Simulation summary

When tetragonal K₃NaSe₂ (P4̄m2) is calculated with DFT-HSE06, the calculated bandgap energy is 2.90 eV.

When rhombohedral SrAlGaB₂O₇ (R3) ((0001) biaxial strain, ε = -1.5%) is calculated with DFT-HSE06, the average volume per atom is 14.1 Å³ per atom.

We ran PET-OMAD-S (machine-learned potential) on tetragonal CdAl₂O₄ (P4̄2m) and found that its elastic constant C44 is 27.40 GPa and its polycrystalline Poisson's ratio ν (Hill average) is 0.350.

When monoclinic AlB₃PNAs₂ (Cm) is calculated with DFT (LDA), the average volume per atom is 12.3 Å³ per atom.

When orthorhombic Ca₃Pd₆SnPb₂ (Immm) is calculated with optB88-vdW, the calculated bandgap energy is 0.00 eV.

We ran EAM (force field) on tetragonal Ti₄Mo (I4/m) and found that its average volume per atom is 17.2 Å³ per atom.

We ran DFT (LDA) on orthorhombic Cu₂CaGeS₂Te₂ (Fmm2) (remark: doubtful) and found that its hole effective mass (harmonic mean over directions) is 0.375 m_e.

We ran DFT-PBEsol on orthorhombic Ba₂HfTiRh₂As₄ (C222) (keeping the Ba₂HfTiRh₂P₄ lattice) and found that its calculated bandgap energy is 0.00 eV.

When monoclinic Cu₄Fe₂SiGeS₈ (Pm) is calculated with SevenNet-l3i5 (machine-learned potential), the enthalpy of formation is -0.38 eV/atom.

When rhombohedral CaYS₂ (R3̄m) is calculated with DFT-PBEsol, the DOS within ~0.2 eV of EF is 0.328 states/eV per atom, the Fermi velocity averaged over the Fermi surface is 6.773 10⁵ m/s, the shear modulus (VRH average) is 51.81 GPa, the Young's modulus (Voigt–Reuss–Hill average) is 128.0 GPa, the elastic constant C11 is 146.9 GPa and the elastic constant C12 is 39.25 GPa.

We ran DFT-r2SCAN on trigonal MgYIr₂Ga₂ (P3̄m1) ((0001) biaxial strain, ε = -2%) and found that its a is 4.230 Å, its c is 6.657 Å, its crystallographic density Dx is 10.26 g/cc, its average nearest-neighbor distance ⟨dNN⟩ is 2.603 Å, its shortest center-to-vertex distance in the Ir coordination polyhedron is 2.461 Å and its first-shell Ir bond distance (max.) is 2.705 Å.

When rhombohedral BaSnF₆ (R3̄m) (ε_[112̄0] = +1%, uniaxial) is calculated with DFT-r2SCAN, the a is 7.515 Å, the c is 7.406 Å, the crystallographic density Dx is 5.054 g/cc, the average nearest-neighbor distance ⟨dNN⟩ is 2.072 Å, the shortest center-to-vertex distance in the Sn coordination polyhedron is 1.972 Å and the first-shell Sn bond distance (max.) is 1.973 Å.

We ran DFT-r2SCAN on trigonal BaSi₂ (ε = +2.4% along [0001], all other strain components zero) (remark: doubtful) and found that its energy difference ΔE with respect to the unstrained lattice is 3.358 meV/atom.

When tetragonal TiVCo₂Sb₂ (P4̄m2) is calculated with optB86b-vdW+SOC, the calculated bandgap energy is 0.00 eV.

When Tl2MnSnS4 (I-42m) is calculated with N12, the calculated bandgap energy is 0.50 eV.

When orthorhombic RaAg₂Cl₆ (Immm) is calculated with PET-MAD-S 1.6 (machine-learned potential), the compression modulus is 34 GPa.

When PtSnS2Se (C2/m) is calculated with r²SCAN+rVV10 (remark: without LO-TO splitting), the ω_max(Γ) is 379 1/cm.

When cubic Mn₃Ni (Pm3̄m) is calculated with DFT-r2SCAN (remark: doubtful), the average volume per atom is 10.4 Å³ per atom.

When trigonal SrBeSbH (P3m1) is calculated with DFT-PBEsol (remark: without LO-TO splitting), the ω_max(Γ) is 1464 1/cm.

We ran r²SCAN+D4 on monoclinic CsInSe (C2/m) and found that its calculated bandgap energy is 1.17 eV.

We ran DFT-r2SCAN on MgAl2O4 spinel (Fd-3m) (+2% uniaxial strain along [110], other dimensions held) and found that its min. optical phonon freq. at Γ (imag. as negative) is 260.9 1/cm, its average high-frequency dielectric constant is 2.917 and its polarization-averaged long-wavelength refractive index is 1.708. In the lab, unstrained MgAl2O4 (Fd-3m) shows an electronic permittivity of 2.95 (square of refractive index, labelled sodium D line). In the lab, unstrained MgAl2O4 (spinel, Fd-3m) shows a refractive index of 1.72 (visible light).

We ran DFT-HSE06 on tetragonal KCl₂ (I4/mmm) (keeping the RbCl₂ lattice) and found that its calculated bandgap energy is 4.46 eV.

We ran DFT-PBEsol on cubic Ti₂MoCu (Fm3̄m) and found that its average volume per atom is 14.6 Å³ per atom.

When monoclinic YP₅ (P2₁/m) (ε_[010] = -1.6%, uniaxial) is calculated with DFT-HSE06, the calculated bandgap energy is 0.69 eV.